CsSnSb [P3m1], Se_{Sb} defect, 1 out of 9 by DFT-LDA => calculated gap between filled and empty levels 0.000 eV
SrRu2O6 [P-31m], Al_{O} defect, Al doping level: 16.7% by rSCAN => calculated gap between filled and empty levels 0.000 eV
YAlO3 [R-3c], Ti substituting for Y, 1 in 8 by HSE06 hybrid DFT => calculated gap between filled and empty levels 3.050 eV, net spin moment of the cell 1 μB, largest spin moment on one atom 0.905 μB
Sc4HfTiO10 [Cm], Cd_{Sc} defect (site 1 of 4), 1 out of 12 by DD-r²SCANH => calculated gap between filled and empty levels 3.138 eV, net spin moment of the cell 1 μB, largest spin moment on one atom 0.587 μB